Calculated properties

IrSi (No. 62), Na solute, rich limits set by the pure elements or spontaneous vacancies, ignoring other compounds
functional: DFT-r2SCAN
remark: this method missed its lab check; may not be converged with the cell's size; this route is in doubt
equilibrium activation energy Q for diffusion via Si vacancies in the Ir-rich limit, measured from its lowest-energy site: 2.87 eV
equilibrium E_a for Si-vacancy-assisted diffusion from the ground-state site, Si-rich: 7.08 eV

NbSi2 (No. 180), Sn solute, rich limits set by the pure elements or spontaneous vacancies, ignoring other compounds
functional: PBEsol on r2SCAN geometries
remark: the same calculation in r2SCAN missed its lab check
equilibrium activation energy Q for diffusion via Si vacancies in the Nb-rich limit, measured from its lowest-energy site: 2.37 eV
equilibrium E_a for Si-vacancy-assisted diffusion from the ground-state site, Si-rich: 3.36 eV

TaSi2 (No. 180), La solute, rich limits set by the pure elements or spontaneous vacancies, ignoring other compounds
functional: DFT-r2SCAN
remark: this method missed its lab check
equilibrium activation energy Q for diffusion via Si vacancies in the Ta-rich limit, measured from its lowest-energy site: 1.32 eV
equilibrium E_a for Si-vacancy-assisted diffusion from the ground-state site, Si-rich: 4.08 eV

RuSi (Pm-3m), dissolved Re, rich limits set by the pure elements or spontaneous vacancies, ignoring other compounds
functional: DFT-r2SCAN
remark: this method missed its lab check; may not be converged with the cell's size; this route is in doubt
equilibrium activation energy Q for diffusion via Si vacancies in the Ru-rich limit, measured from its lowest-energy site: 5.67 eV
equilibrium E_a for Si-vacancy-assisted diffusion from the ground-state site, Si-rich: 6.48 eV